{"compound": "Al2PBi", "space_group": "I-42d", "method": "DFT-PBEsol", "electron effective mass [electron masses]": 0.32}
{"compound": "NaTlS", "space_group": "P3m1", "method": "N12-SX", "calculated band gap [eV]": 2.29}
{"compound": "RuNiRh", "space_group": "I4mm", "method": "SevenNet-0 (machine-learned potential)", "bulk modulus [GPa]": 248}
{"compound": "Mg2Mn2Ti", "space_group": "I4/mmm", "method": "MACE-MPA-0 (machine-learned potential)", "remark": "without LO-TO splitting", "highest zone-center phonon [cm⁻¹]": 200}
{"compound": "ordered Ba2InAl0.5Ga0.5O5", "space_group": "Imm2", "method": "DFT-PBEsol", "mean electronic relative permittivity": 4.256, "long-wavelength refractive index (mean over directions)": 2.063}
{"compound": "ordered Cd0.8Zn0.2S0.8Se0.2", "space_group": "R3m", "system": "(0001)-plane biaxial strain: +3.6%, cell clamped out of plane", "method": "rev-vdW-DF2", "energy relative to the unstrained cell [meV/atom]": 24.26, "mean in-plane stress, positive in tension [GPa]": 3.932}
{"compound": "Mn2CoSn", "space_group": "F-43m", "system": "(111)-plane biaxial strain: +2%, cell clamped out of plane", "method": "DFT-PBEsol", "remark": "doubtful", "density of states within about 0.2 eV of the Fermi level [states/eV per atom]": 1.144, "mean Fermi velocity [10⁵ m/s]": 1.094, "spin polarisation near the Fermi level [%]": 67.59, "largest spin moment on one atom [μB]": 3.100, "energy relative to the unstrained cell [meV/atom]": 11.88, "mean in-plane stress, positive in tension [GPa]": 6.921}
{"compound": "Pd3InC", "space_group": "Pm-3m", "method": "DFT-HSE06", "bulk modulus [GPa]": 183}
{"compound": "anatase TiO2", "space_group": "I41/amd", "system": "ε_biax = +1% in the (100) plane", "method": "TASK", "calculated smallest direct gap [eV]": 3.268, "experiment": "unstrained TiO2 (anatase, I41/amd): smallest direct gap 3.5 eV"}
{"compound": "TaW5", "space_group": "Cmmm", "system": "uniaxial strain ∥ [001]: -3.6%, transverse dimensions constant", "method": "EAM (force field)", "energy relative to the unstrained cell [meV/atom]": 33.55, "uniaxial stress, positive in tension [GPa]": -19.10}
{"compound": "Ta5TiCN5", "space_group": "P3m1", "method": "DFT-r2SCAN", "calculated band gap [eV]": 0.00}
{"compound": "RuNiGaMg", "space_group": "Pmmm", "method": "PET-OMat-S (machine-learned potential)", "formation energy [eV per atom]": -0.25}